DFT results

When an SnS-type monolayer of SnSe (at -1% biaxial strain, in a form with the cell's two metals shifted opposite ways, on the polar form's lattice) is calculated with r²SCAN+rVV10 (remark: not checked against measurements), the ΔE vs. the polar structure is 51.04 meV per 4-atom cell.

We ran LDA on an SnS-type monolayer of GeS (at +2% biaxial strain, in a form with no polar shift, on the polar form's lattice) (remark: not checked against measurements) and found that its ΔE vs. the polar structure is 123.70 meV per 4-atom cell.